Simulation summary

| Compound | Space group | Method | Remark | net spin moment [μB/atom] |
|---|---|---|---|---|
| Al2HfTe5 | Cmcm | r2SCAN+rVV10 | - | 0.0 |
| KNa2BiO4 | P2/c | r2SCAN+rVV10 | - | 0.0 |
| triclinic Co$_{2}$GaF$_{7}$ | #2 | r2SCAN+U | the magnetic order is undecided | 0.3 |
| orthorhombic Mn$_{5}$AgAs$_{2}$ | #59 | r2SCAN+rVV10 | - | 0.1 |
| orthorhombic Sr$_{2}$Gd$_{2}$O$_{5}$ | #55 | r2SCAN | - | 0.0 |
| TiNbSe2 | P63/mmc | vdW-DF3-opt2 | - | 0.0 |
| tetragonal Ag$_{3}$Ga$_{2}$P$_{3}$ | #81 | r2SCAN+rVV10 | - | 0.0 |
| orthorhombic AlSi$_{3}$N$_{5}$ | #33 | r2SCAN | - | 0.0 |
| Zr2NiAs2 | P63/mmc | r2SCAN | - | 0.0 |
| tetragonal LiFeRh$_{4}$Al$_{6}$ | #123 | PBEsol | - | 0.0 |
| cubic Zr$_{2}$Ni$_{6}$Al$_{5}$ | #200 | r2SCAN | - | 0.0 |
| orthorhombic YSc$_{2}$Ge | #63 | r2SCAN | the magnetic order is undecided | 0.2 |
| triclinic Fe$_{2}$VO$_{5}$ | #2 | r2SCAN+U | - | 0.0 |
| CoAu2Mo2Te5 | P21/m | r2SCAN+rVV10 | the magnetic order is undecided | 0.1 |
| orthorhombic barium zirconium selenide | #36 | r2SCAN+rVV10 | - | 0.0 |
| orthorhombic lithium tetrahydroborate | - | r2SCANh | - | 0.0 |
| tetragonal CdBeO$_{2}$ | #113 | r2SCAN | - | 0.0 |
| tetragonal Na$_{2}$Rh$_{2}$Ga$_{2}$B | #139 | r2SCAN | - | 0.0 |
| hexagonal Ga$_{2}$MoSe$_{6}$ | #194 | r2SCAN+rVV10 | - | 0.0 |
| Sc3Ge2 | P21/c | r2SCAN | - | 0.0 |
| monoclinic Sr$_{2}$Y$_{2}$CP$_{2}$ | #12 | r2SCAN | the magnetic order is undecided | 0.1 |
| Sr3Fe2B4C4AsP | Aea2 | PBEsol | the magnetic order is undecided | 0.0 |
| NiGaF5 | C2/c | r2SCAN+U | - | 0.0 |
| orthorhombic BiRhO$_{3}$ | #63 | r2SCAN+rVV10 | - | 0.0 |